Calculated properties

r2SCAN predicts that TiAuGa intermetallic [F-43m, no. 216] has a mean electron mass of 0.81 electron masses. rMS-RPBEl predicts that the lithium scandium bismuth telluride Li2ScBiTe4 [P2/m, no. 10] (remark: doubtful) has a mean electron mass of 0.67 electron masses. r2SCAN gives Mg4PAsI2 [P2/m, no. 10] (remark: doubtful) a mean electron mass of 0.28 electron masses. LDA predicts that the sodium iridium telluride NaIrTe2 [R3m, no. 160] has a mean electron mass of 0.19 electron masses. PBEsol gives half-Heusler ZrPtPb a mean electron mass of 0.78 electron masses. TASK predicts that the cesium strontium scandium iodide CsSrScI6 [P312, no. 149] (remark: doubtful) has a mean electron mass of 7.26 electron masses. r2SCAN predicts that PbSiS4 [I-4, no. 82] has a mean electron mass of 0.71 electron masses. LDA gives NaK2OCl [P4/mbm, no. 127] a mean electron mass of 0.37 electron masses. LDA predicts that the beryllium zinc cadmium selenide BeZnCd2Se4 [P-42m, no. 111] has a mean electron mass of 0.10 electron masses. LDA predicts that Ga6Se5S [P3m1, no. 156] has a mean electron mass of 0.11 electron masses. MS1 gives wolframite-type MgMoO4 a mean electron mass of 1.75 electron masses. PBEsol+D3(BJ) predicts that the magnesium cadmium zinc oxide Mg2CdZnO4 [R3m, no. 160] has a mean electron mass of 0.26 electron masses. vdW-DF3-opt2 predicts that MgYNO [Pmc21, no. 26] has a mean electron mass of 0.30 electron masses. r2SCAN+D3(BJ)-ATM predicts that Cd3MgS2Se2 [R3m, no. 160] has a mean electron mass of 0.16 electron masses. r2SCAN+D4 gives BaAgI3 [C2/m] a mean electron mass of 0.39 electron masses. vdW-DF-C09 predicts that Zr2TaNb5S12 [P1] has a mean electron mass of 0.50 electron masses. r2SCAN gives Hf2N2Se [Immm, no. 71] (remark: doubtful) a mean electron mass of 0.45 electron masses. HLE17 predicts that the francium potassium thallium chloride Fr2KTl3Cl6 [Amm2, no. 38] has a mean electron mass of 0.66 electron masses. HSE12 gives RbSnAs [R3m] a mean electron mass of 0.10 electron masses. PBEsol+D3(BJ) predicts that KHI2 [I4/mcm, no. 140] has a mean electron mass of 0.81 electron masses. HSE06 predicts that GaAl3N3P [Amm2, no. 38] has a mean electron mass of 0.27 electron masses. vdW-DF3-opt2 gives CsNO2 [Imm2, no. 44] (remark: doubtful) a mean electron mass of 3.60 electron masses. GAM gives LiIn2AsS2 [I-4m2, no. 119] a mean electron mass of 0.12 electron masses. r2SCAN predicts that Cd5ZnTeS3Se2 [Cm, no. 8] has a mean electron mass of 0.12 electron masses. LDA predicts that the rubidium sodium bromide RbNaBr2 [P4/nmm, no. 129] has a mean electron mass of 0.34 electron masses. PBEsol gives the yttrium gallium fluoride YGaF6 [Fm-3m, no. 225] a mean electron mass of 0.61 electron masses. HSE06 predicts that LuGaO3 [R32] has a mean electron mass of 0.33 electron masses. PBEsol predicts that Cd4HgZnS6 [P3m1] has a mean electron mass of 0.09 electron masses. LDA predicts that the scandium copper indium oxide ScCu3In2O6 [P-3m1, no. 164] has a mean electron mass of 0.49 electron masses. BEEF-vdW predicts that the lithium hafnium iridium germanide LiHfIrGe [F-43m, no. 216] has a mean electron mass of 0.34 electron masses. LDA gives Na2TeBr4I2 [C2/m, no. 12] a mean electron mass of 0.72 electron masses. mTASK gives the mercury cadmium zinc telluride HgCd2Zn3Te6 [P3m1, no. 156] a mean electron mass of 0.12 electron masses.